Computed values

O vacancy with added S near the amorphous SiO₂/amorphous InGaZnO₄ interface, 0.7 Å deep in a-InGaZnO₄, measured from interface 2 | r2SCAN (remark: one site in one model; one charge is only metastable; the glass itself may hold the carrier; the same calculation in HSE06 missed its lab check) | (+2/+1) charge transition level above the a-InGaZnO₄ VBM 1.57 eV